Simulation summary

When the (110) surface of β-Y2Si2O7 (C2/m) (5.4 Å film) is calculated with PBE, the E_surf is 1.04 J/m².
When As2Na2Pt (Cmcm) is calculated with PBEsol, the density of states within about 0.4 eV of the Fermi energy is 0.222 states/eV per atom.
When B substituting for C (site 2 of 2) in Hf4C3N (R-3m) (1 in 12) is calculated with PBEsol, the density of states within about 0.4 eV of the Fermi energy is 0.159 states/eV per atom.
When a (110)-oriented Ga2NbSc surface (P4/mmm) (8.2 Å slab) is calculated with PBE, the workfunction is 3.77 eV.